Calculated properties

Calculations on TiPtS4 (P-3m1) with LDA yield a DOS within ~0.4 eV of E_F of 0.247 states/eV per atom.

With HSE06, we obtain for tetragonal CoGaZr4 (I422, no. 97) a DOS within ~0.4 eV of E_F of 0.805 states/eV per atom, a Voigt–Reuss–Hill shear modulus of 32.07 GPa, a polycrystalline Young's modulus (Hill) of 88.38 GPa, an isotropic Poisson ratio (VRH) of 0.378, a polycrystalline longitudinal sound velocity of 4.786 km s⁻¹ and a polycrystalline transverse sound velocity of 2.119 km s⁻¹.

Calculations on Ir substituting for Ru in Ru2ZnO6 (P42/mnm) (1 in 8) with HSE06 (remark: doubtful: the average over energy may be far from the value at the Fermi level itself, and can even change the other way) yield a DOS within ~0.4 eV of E_F of 0.387 states/eV per atom.

Calculations on cubic Al4CoRu7Ta4 (P-43m, no. 215) with r2SCAN yield a DOS within ~0.4 eV of E_F of 0.102 states/eV per atom, a spin polarization near E_F of 70.22 %, a largest single-site spin moment (m_max) of 1.285 μB and an excess enthalpy over a mechanical mixture of Fm-3m TaCo2Al and Fm-3m TaRu2Al of 19.48 meV per atom.

Calculations on a (110) slab of tetragonal Nb2RuTa2 (I4/mmm, no. 139) (9.0 Å film) with LDA yield a DOS within ~0.2 eV of E_F of 1.021 states/eV per atom.

With PBEsol, we obtain for spinel MgSc2Se4 (Fd-3m) (remark: doubtful) a static relative permittivity of 17.0.

With HISS, we obtain for a (001) slab of orthorhombic Ir2Rh (Immm, no. 71) (8.1 Å film) a DOS within ~0.2 eV of E_F of 0.858 states/eV per atom.

With r2SCAN, we obtain for a (100) slab of tetragonal MoNi2Pt (I4/mmm, no. 139) (7.5 Å film) a specific surface energy of 2.54 J/m^2.

With r2SCAN, we obtain for Sc4CNSeS (P2/m) an average distance d_avg from S to the 6 nearest atoms of 2.660 Å.

Calculations on the (110) surface of LaCoPdSb2 (P4/nmm) (4.5 Å film) with PBEsol yield a work function of 3.81 eV.

With PBEsol, we obtain for a substitutional indium impurity at the germanium site in hexagonal Ge2Mn6P (P-62m, no. 189) (1 in 6) an a of 6.449 Å, a unit-cell edge length c of 3.034 Å, a ⟨d_NN⟩ (dopant site, 9-fold coordination) of 2.600 Å and a volume change per atom of 2.070 %.

With rev-vdW-DF2, we obtain for trigonal Al2C2Ta3Zr (P3m1, no. 156) a DOS within ~0.4 eV of E_F of 0.326 states/eV per atom.

Calculations on a neutral In vacancy in K3InBr4 (I4/mmm) (32-atom cell, from the pure elements) with LDA (remark: doubtful: it includes the strain energy of another functional's geometry) yield an E_f of 1.00 eV.

Calculations on a substitutional manganese impurity at the iron site in tetragonal FeIn8La2 (P4/mmm, no. 123) (1 in 4) with SevenNet-l3i5 (machine-learned potential) (remark: not the ground state) yield a substitution energy E_sub of -0.32 eV.

Calculations on a substitutional molybdenum impurity at the copper site in 3R beta-CCuNS (R3m, no. 160) (1 in 8) with HSEsol yield a total magnetization of the cell of 1 μB and a largest single-site spin moment (m_max) of 0.414 μB.

With r2SCAN, we obtain for a neutral nitrogen vacancy (site 1 of 4) in monoclinic Al7GaN4P4 (Cm, no. 8) (48-atom cell) (remark: doubtful: the moment doesn't fit the electron count, so bands are partly filled on this k-mesh) a total magnetization of the cell of 1.252 μB and a largest single-site spin moment (m_max) of 0.065 μB.